| Compound | Space group | Case | Theory | Average nearest-neighbor distance ⟨dNN⟩ [angstrom] | Minimum first-shell distance around Ga [angstrom] | Distance from Ga to its farthest first-shell neighbor [angstrom] |
|---|---|---|---|---|---|---|
| TaGa3 | I4/mmm | +2% biaxial strain in the (001) plane, other dimensions held | PBEsol | 2.735 | 2.735 | 2.902 |